Simulation summary

Compound, Space group, System, Theory, Remark, Result
fcc Ir, -, substitutional Mo, RPBE, the same calculation in PBEsol missed its lab check, "V_rel 0.9 Å³; strain derivative of the formation energy under tensile biaxial strain in the (111) plane -27 meV/%; dE_f/dε (uniaxial stress ∥ [100], tensile ε > 0) -8 meV/%"
zinc-blende Si₀.₅Ge₀.₅, -, "Cu interstitial, an ordered alloy, in its lowest form at each charge", DD-r²SCAN, not checked against measurements, "relaxation volume in charge state 0 6.9 Å³; biaxial strain coefficient of the formation energy, (001) plane, tensile strain positive, charge state q = 0 -49 meV/%; dE_f/dε (uniaxial stress ∥ [110], tensile ε > 0, q = 0) -23 meV/%"
corundum (Al₂O₃), -, "Cd dopant on an Al site, in its lowest form at each charge", HSEsol, not checked against measurements, "relaxation volume in charge state -1 with the Fermi level at the valence band maximum 11.8 Å³; relaxation volume for q = -1, EF at the CBM 3.8 Å³; gradient of formation energy against tensile biaxial strain, (001) plane, charge -1, p-type limit (EF at VBM) -445 meV/%; ∂E_form/∂ε for [100] uniaxial loading with free lateral relaxation, tensile strain positive, charge -1, Fermi energy at the VBM -157 meV/%"
β-Si₃N₄, -, "pair made of a N vacancy and a Si vacancy, in its lowest form at each charge", DD-r²SCAN, not checked against measurements, "relaxation volume in charge state -3 with the Fermi level at the valence band maximum -1.2 Å³; relaxation volume for q = -3, EF at the CBM -7.9 Å³; gradient of formation energy against tensile biaxial strain, (001) plane, charge -3, p-type limit (EF at VBM) 150 meV/%; lowest slope of formation energy vs. tensile strain among defect orientations, uniaxial stress along [100], charge -3, Fermi level at the valence band maximum -47 meV/%; formation energy change per unit tensile strain under [100] uniaxial stress, highest value over orientations, q = -3, EF at the valence band maximum 101 meV/%"
quartz (SiO₂), P3₂21, "Hg dopant on a Si site, in its lowest form at each charge", r2SCAN, a doubtful state; depends on the cell's size; not checked against measurements, "relaxation volume in charge state 0 39.5 Å³; biaxial strain coefficient of the formation energy, (001) plane, tensile strain positive, charge state q = 0 -215 meV/%; strain derivative of the defect formation energy for uniaxial stress along [100] (tensile strain positive), charge state 0, minimum over defect orientations -164 meV/%; rate of change of the formation energy with uniaxial-stress tensile strain along [100], q = 0, highest value over orientations -14 meV/%"
Si-I, -, "pair made of substitutional Ga and the Co interstitial, in its lowest form at each charge", DD-r²SCAN, -, "relaxation volume in charge state 0 5.5 Å³; biaxial strain coefficient of the formation energy, (001) plane, tensile strain positive, charge state q = 0 -43 meV/%; strain derivative of the defect formation energy for uniaxial stress along [110] (tensile strain positive), charge state 0, minimum over defect orientations -24 meV/%; rate of change of the formation energy with uniaxial-stress tensile strain along [110], q = 0, highest value over orientations -16 meV/%"
Cu2O, Pn-3m, "Cl on O's site next to interstitial H, in its lowest form at each charge", r2SCAN, not checked against measurements, "relaxation volume in charge state -1 with the Fermi level at the valence band maximum -4.5 Å³; relaxation volume for q = -1, EF at the CBM -7.4 Å³"
A-La₂O₃, -, "O interstitial, in its lowest form at each charge", HSE06, not checked against measurements, "relaxation volume in charge state 0 14.6 Å³; biaxial strain coefficient of the formation energy, (001) plane, tensile strain positive, charge state q = 0 -98 meV/%; strain derivative of the defect formation energy for uniaxial stress along [100] (tensile strain positive), charge state 0, minimum over defect orientations -49 meV/%; rate of change of the formation energy with uniaxial-stress tensile strain along [100], q = 0, highest value over orientations -1 meV/%"
monoclinic HfO2, P21/c, "Na on Hf's site, in its lowest form at each charge", HSE06, not checked against measurements, "relaxation volume in charge state -3 with the Fermi level at the valence band maximum 8.8 Å³; relaxation volume for q = -3, EF at the CBM 8.6 Å³; gradient of formation energy against tensile biaxial strain, (001) plane, charge -3, p-type limit (EF at VBM) -253 meV/%; ∂E_form/∂ε for [100] uniaxial loading with free lateral relaxation, tensile strain positive, charge -3, Fermi energy at the VBM -164 meV/%"
AlCu, C2/m, "Co dopant on a Cu site, the 2a Cu site, cell with β = 125°", r2SCAN, -, defect relaxation volume (240-site supercell) -2.6 Å³; separation between the defect atom and its nearest Al neighbour 2.42 Å; Bader charge on the Co point-defect atom -2.22 e
zinc-blende ZnTe, -, "H interstitial, in the lowest form on its migration path", r2SCAN, a rival form or path lies close; not checked against measurements, "relaxation volume in charge state -1 with the Fermi level at the valence band maximum 4.7 Å³; relaxation volume for q = -1, EF at the CBM -11.5 Å³"
3C-SiC, -, "Mo dopant on a Si site, in its lowest form at each charge", r2SCAN, not checked against measurements, "relaxation volume in charge state 0 7.6 Å³; biaxial strain coefficient of the formation energy, (001) plane, tensile strain positive, charge state q = 0 -145 meV/%; dE_f/dε (uniaxial stress ∥ [110], tensile ε > 0, q = 0) -77 meV/%"
Al, Fm3̄m, silver on an aluminum site at a coherent twin boundary (CTB) on (111), r²SCAN (VASP), -, relaxation volume far from the fault 1.8 Å³
B2 AlNi, Pm3̄m, Ge dopant on an Al site, PBEsol, not checked against measurements, "V_rel 0.5 Å³; strain derivative of the formation energy under tensile biaxial strain in the (001) plane -4 meV/%; dE_f/dε (uniaxial stress ∥ [100], tensile ε > 0) -1 meV/%"
tetragonal GeO₂, -, "Al dopant on a Ge site, in its lowest form at each charge", DD-r²SCAN, not checked against measurements, relaxation volume in charge state 0 1.0 Å³
Al3Ni, Pnma, "Al vacancy, site of multiplicity 8 and symmetry 1", r2SCAN, -, defect relaxation volume (128-site supercell) -4.1 Å³
PdSi, Pnma, interstitial C, r2SCAN, -, defect relaxation volume (192-site supercell) 12.0 Å³; separation between the defect atom and its nearest Si neighbour 1.80 Å; Bader charge on the C point-defect atom -2.40 e
cubic GaAs, -, "Al interstitial, in the lowest form on its migration path", HSE06, the same calculation in r2SCAN missed its lab check, "relaxation volume in charge state +3 with the Fermi level at the valence band maximum 25.9 Å³; relaxation volume for q = +3, EF at the CBM 82.1 Å³"
cubic diamond (C), -, "substitutional Be, in its lowest form at each charge", HSE06, the spin is unsure, "relaxation volume in charge state 0 4.3 Å³; biaxial strain coefficient of the formation energy, (001) plane, tensile strain positive, charge state q = 0 -220 meV/%; strain derivative of the defect formation energy for uniaxial stress along [110] (tensile strain positive), charge state 0, minimum over defect orientations -139 meV/%; rate of change of the formation energy with uniaxial-stress tensile strain along [110], q = 0, highest value over orientations -78 meV/%"
fluorite-type CoSi₂, -, Pd dopant on a Co site, RPBE, not checked against measurements, "V_rel 8.6 Å³; strain derivative of the formation energy under tensile biaxial strain in the (001) plane -69 meV/%; dE_f/dε (uniaxial stress ∥ [100], tensile ε > 0) -21 meV/%"
monoclinic ZrO₂, -, "pair made of a Si dopant on a Zr site and an O vacancy, in its lowest form at each charge", r2SCAN, not checked against measurements, "relaxation volume in charge state 0 3.5 Å³; biaxial strain coefficient of the formation energy, (001) plane, tensile strain positive, charge state q = 0 37 meV/%; dE_f/dε (uniaxial stress ∥ [100], tensile ε > 0, q = 0) 1 meV/%"
rutile SnO2, P42/mnm, "Al on Sn's site next to a vacancy of O, in its lowest form at each charge", DD-r²SCAN, not checked against measurements, "relaxation volume in charge state +1 with the Fermi level at the valence band maximum -6.3 Å³; relaxation volume for q = +1, EF at the CBM 2.3 Å³; gradient of formation energy against tensile biaxial strain, (001) plane, charge +1, p-type limit (EF at VBM) 112 meV/%; ∂E_form/∂ε for [100] uniaxial loading with free lateral relaxation, tensile strain positive, charge +1, Fermi energy at the VBM 22 meV/%"
wurtzite AlN, P63mc, "Hf on Al's site next to O on N's site, in its lowest form at each charge", DD-r²SCAN, not checked against measurements, "relaxation volume in charge state 0 11.9 Å³; biaxial strain coefficient of the formation energy, (001) plane, tensile strain positive, charge state q = 0 -222 meV/%; strain derivative of the defect formation energy for uniaxial stress along [100] (tensile strain positive), charge state 0, minimum over defect orientations -80 meV/%; rate of change of the formation energy with uniaxial-stress tensile strain along [100], q = 0, highest value over orientations -78 meV/%"
ZnGaInO₄, P2/m, "pair made of a F dopant on an O site and the F interstitial, with its cations ordered, in its lowest form at each charge", HSE06, not checked against measurements, "relaxation volume in charge state +2 with the Fermi level at the valence band maximum 16.8 Å³; relaxation volume for q = +2, EF at the CBM 24.2 Å³"